DFT results

crystal	space group	case	method	remark	formation energy [eV]
Bi3 S1 Sb1 Se1 Te4	-	neutral Sb antisite on the Bi site (next to 1 Se and 5 Te) in a sheet, 20-atom cell, chemical potentials of the pure elements	GGA-PBE	-	0.24
monoclinic LaTaO4	P21/c	neutral Ta-site vacancy, 24-atom cell, chemical potentials of the pure elements	GGA-PBE	-	13.56
ordered GaP0.5As0.5	R3m	neutral P interstitial, 32-atom cell, chemical potentials of the pure elements	GGA-PBE	doubtful: it includes the strain energy of another functional's geometry	4.09
inverse spinel MgGa2O4	Imma	neutral Ga-site vacancy (4-fold site), 28-atom cell, chemical potentials of the pure elements	r2SCAN+D3(BJ)	doubtful: it includes the strain energy of another functional's geometry	10.49
BN	-	neutral N vacancy in a sheet, 32-atom cell, N-rich	MS2	doubtful: it includes the strain energy of another functional's geometry	8.17
cuprostibite (Cu2Sb)	-	neutral Cu-site vacancy (12-fold site), 24-atom supercell, Sb-rich conditions	AM05	doubtful: it includes the strain energy of another functional's geometry	0.58
Si4 Ta1 Ti3	Pmmm	neutral Ta antisite on the Si site (site 1 of 2), 32-atom cell, chemical potentials of the pure elements	MACE-MPA-0 (machine-learned potential)	-	0.67
Cd6 S3 Se2 Te1	Cm	neutral Cd-site vacancy (site 5 of 6), 36-atom cell, chemical potentials of the pure elements	LDA	doubtful	3.05
Hf1 O2	P42/nmc	neutral O-site vacancy, -3% biaxial (001) strain, 24-atom supercell, O-rich conditions	GGA-PBEsol	doubtful	6.05
Pd2 Pt1 Si4 Ti1	Pm	neutral Pd antisite on the Ti site, 32-atom cell, chemical potentials of the pure elements	MS2	doubtful: it includes the strain energy of another functional's geometry	1.17
Mo1 P1	P3m1	neutral P-site vacancy, 36-atom supercell, P-rich conditions	r2SCAN+rVV10	-	3.36
InGaN2	Cm	neutral Ga interstitial, 36-atom cell, from the pure elements	PET-OMat-S+D3(BJ) (machine-learned potential)	-	4.95